Simulation summary

1. ZnH2 (Cmce): rev-vdW-DF2 crystal density 3.33 g/cc, ΔE vs. competing phases 298 meV/atom
2. ZnGa2GeN4 (I-42m): DFT-r2SCAN crystal density 6.10 g/cc, ΔE vs. competing phases 6 meV/atom, cohesive energy 4.26 eV per atom
3. AgGaTe2 (I-42d): r²SCAN+rVV10 crystal density 5.96 g/cc, ΔE vs. competing phases -25 meV/atom, cohesive energy 3.10 eV per atom [experimental value: density = 6.05 g/cm³ (chalcopyrite, X-ray), cohesive energy = 2.81 eV per atom (mass spectrometry)]
4. KGa2F6 (Fm-3m): DFT-r2SCAN crystal density 3.81 g/cc, ΔE vs. competing phases 206 meV/atom, cohesive energy 3.98 eV per atom, N(EF) 0.10 per eV per atom